Calculated properties

We ran BEEF-vdW on rescaled rev-vdW-DF2 geometries on Mo substituting for one Co atom at a depth of 3.0 Å in Co/Si-terminated CoSi(100) (remark: the same calculation in rev-vdW-DF2 missed its lab check on pure metals) and found that its E_segr from a like site at 4.3 Å depth to this site (negative if exothermic) is -0.21 eV.